DFT results

## SnZn3GeTe5 in #160
r2SCAN+rVV10 results
average volume per atom: 29.1 Å3/atom

## PbNiCe in #216
DFT (r2SCAN) results
bulk elastic modulus: 88 GPa

## CoRuSi2 in R3
DFT (r2SCAN) results
shear modulus μ: 118 GPa
Young's modulus: 300 GPa

## AgSi2As3 in Cc
Meep, on r2SCAN with the gap of HSE06 results
WGP ER (λ = 365 nm): 36.5 dB
wire-grid polarizer transmittance at 365 nm: 61 %

## InSn2Br5 in I4/mcm
r2SCAN+rVV10 results
net magnetic moment μ: 0.00 μB/atom

## In2BaO3 in #182
DFT (r2SCAN) results
average volume per atom: 20.4 Å3/atom

## Sc4AsTe3 in Cmmm
DFT (r2SCAN) results
density: 5.44 g/cm3
signed distance to the hull of all other phases (positive above): 48 meV per atom
cohesive energy Ec: 4.61 eV per atom
Fermi-level density of states: 0.55 per eV per atom

## Zn2Cd3TeSe4 in #44
r2SCAN+rVV10 results
average volume per atom: 26.8 Å3/atom

## Zr4O5N2 in C2/c
DFT (r2SCAN) results
shear modulus μ: 97.4 GPa
Young's modulus: 255 GPa

## Cd3Cs2Te4 in #62, temperature: 100
Boltzmann equation in r2SCAN+rVV10 results
average κL at 100 K (BTE, r2SCAN): 0.87 W/m-K
lattice thermal conductivity along the least conductive direction at 100 K (BTE, r2SCAN): 0.66 W/m-K
r2SCAN Boltzmann-transport lattice thermal conductivity anisotropy (highest/lowest direction) at 100 K: 1.57
average relative linewidth ⟨Γ/ω⟩ at 100 K from the r2SCAN phonon Boltzmann equation: 1.30 %
off-diagonal fraction κOD/κL at 100 K (BTE, r2SCAN): 10.00 %

## Fe2Er3C3 in #62
DFT (r2SCAN) results
bulk elastic modulus: 119 GPa

## CsClF2 in R-3m, wavelength: 193
HSE06 with independent particles, at long wavelengths results
HSE06 independent-particle refractive index in the long-wavelength limit: 1.64
long-wavelength birefringence in the independent-particle approximation with HSE06 bands: 0.376

## Ca3Li2N6 in #193
DFT (r2SCAN) results
calculated bandgap: 0.00 eV

## Be2ZnMgS4 in #82
r2SCAN+rVV10 results
net magnetic moment μ: 0.00 μB/atom

## ZnGeN2 in I-42d
DFT (r2SCAN) results
net magnetic moment μ: 0.00 μB/atom

## Cu2Nb4O11 in C2/c
r2SCAN+U results
density: 5.34 g/cm3
signed distance to the hull of all other phases (positive above): 37 meV per atom

## mercurous molybdate in #7
hybrid DFT (HSE06) results
net magnetic moment μ: 0.00 μB/atom

## In2Ga2SnTe4 in C2, temperature: 600, bands: hse06, carriers: electrons, doping: 19
strained cells' levels (r2SCAN, without spin-orbit coupling) results
CBM deformation potential E_def: 4.5 eV

## BiInK in #129
r2SCAN+rVV10, from the optical spectrum results
plasma frequency of the Drude term: 4.04 eV

## SnAu2Li in #225, (311) surface plane
DFT (r2SCAN) results
WF: 4.32 eV

## Sn2Au3Ge3As6 in #217, start: HSE06
G₀W₀@HSE06 results
lowest direct HSE06+G0W0 bandgap: 0.27 eV
excess of the smallest direct quasiparticle bandgap over the fundamental one in one-shot GW from HSE06: 0.00 eV

## GeSi3C4 in #121, (110) surface plane
DFT (r2SCAN) results
surface energy σ: 3.09 J m⁻²

## NbTiDyCaO4N2 in #7
MS2 results
average volume per atom: 11.8 Å3/atom

## YIrH6 in R-3m
r2SCAN with the gap of HSE06, with independent particles results
film k at 193 nm: 1.75
thin-film refractive index (n) at λ = 193 nm: 2.10

## Ni2PaDyB8 in #139
DFT (r2SCAN) results
average volume per atom: 10.0 Å3/atom

## YTlSe2 in #166
r2SCAN+rVV10 results
average volume per atom: 28.6 Å3/atom

## LaV3O9 in P21/m
DFT (r2SCAN) results
average volume per atom: 13.3 Å3/atom

## HgSe2 in #152, temperature: 600, bands: hse06, carriers: electrons, doping: 19
phonons at Γ and the response to a field (r2SCAN+rVV10) results
static dielectric constant used in AMSET: 16.1
effective polar-optical-phonon (POP) energy: 11 meV

## BaAu5 in P6/mmm
DFT-PBEsol results
net magnetic moment μ: 0.00 μB/atom

## YLa3Sb4Te4 in #6
r2SCAN+rVV10 results
ΔHf: -1.44 eV per atom

## LiLu2Mg2AsS4 in C2/m
DFT (r2SCAN) results
density: 5.12 g/cm3
signed distance to the hull of all other phases (positive above): 63 meV per atom
cohesive energy Ec: 4.62 eV per atom

## InZn3O4 in #121, spin-orbit: if heavy
DFT (r2SCAN) results
logarithmic average phonon frequency ω_log in r2SCAN, including any spin-orbit correction: 26.6 meV
clean-limit λL (r2SCAN, SOC-corrected where applicable): 71 nm
r2SCAN superconducting coherence length in the clean limit, including any spin-orbit correction: 485 nm
superconducting gap variation across the Fermi surface (r2SCAN, SOC-corrected where applicable): 19 %
product λ⟨ω²⟩ of EPC constant and mean square phonon frequency in r2SCAN, with any SOC correction: 521 meV²